[r2SCAN meta-GGA] MoCrSi2 (space group P21), (001) surface, 14.1 Å film: γ_surf = 2.3 J/m²
[r2SCAN meta-GGA] MgCdTe2 (space group P3m1): volume per atom = 35 Å³ per atom
[DFT (PBEsol)] Ga2AlAs2Sb (space group Imm2, No. 44): bulk modulus = 63 GPa
[rVV10] rucklidgeite (PbBi2Te4) (space group R-3m, No. 166), sheet, 2 ML: harmonic mean of the directional hole effective masses = 0.578 m₀